CrB-type vanadium monoboride (Cmcm, #63) by GGA-PBE => N(E) within ~0.2 eV of E_F 0.308 states/eV per atom, Fermi velocity averaged over the Fermi surface 3.860 10⁵ m/s
tetragonal TiGeSb (P4/nmm, #129), (1 0 0) facet, 5.5 Å thick layer by GGA-PBE => N(E) within ~0.2 eV of E_F 0.889 states/eV per atom
cubic NbRu₂Al intermetallic (Fm-3m, #225), (1 1 0) facet, 4.4 Å thick layer by GGA-PBE => N(E) within ~0.2 eV of E_F 0.836 states/eV per atom
C40 TaSi2 (P6422), (0001) surface, 4.4 Å film by r²SCAN => N(E) within ~0.2 eV of E_F 0.545 states/eV per atom
cubic CoFe intermetallic (Pm-3m, #221), (1 1 0) facet, 15.4 Å thick layer by GGA-PBEsol (remark: doubtful: the cells may differ in a second way, such as a distortion that only some of them made, so their differences needn't come from the stated change) => N(E) within ~0.2 eV of E_F 2.472 states/eV per atom
B20 nickel monosilicide (P2₁3, #198), (0 0 1) facet, 13.4 Å thick layer by GGA-PBEsol => N(E) within ~0.2 eV of E_F 0.354 states/eV per atom
ZnPt (P213), (001) surface, 4.9 Å film by GGA-PBEsol => N(E) within ~0.2 eV of E_F 0.431 states/eV per atom
rhombohedral PbCdTe₂ (lead cadmium telluride) (R-3m, #166) by r2SCAN+rVV10 (remark: doubtful) => N(E) within ~0.2 eV of E_F 0.045 states/eV per atom
hexagonal CdPb intermetallic (P-6m2, #187), (11-20) facet, 8.5 Å thick layer by GGA-PBEsol (remark: doubtful) => N(E) within ~0.2 eV of E_F 0.491 states/eV per atom
hexagonal close-packed metallic silver, (11-20) facet, 7.2 Å thick layer by SCC-DFTB (tight binding) => N(E) within ~0.2 eV of E_F 0.361 states/eV per atom
trigonal AgAl intermetallic (P-3m1, #164), (10-10) facet, 10.3 Å thick layer by r²SCAN (remark: doubtful) => N(E) within ~0.2 eV of E_F 0.376 states/eV per atom
tetragonal MnAu₄ intermetallic (I4/m, #87), (1 1 0) facet, 4.6 Å thick layer by GGA-PBEsol => N(E) within ~0.2 eV of E_F 0.328 states/eV per atom, spin polarization near the Fermi level -11.31 %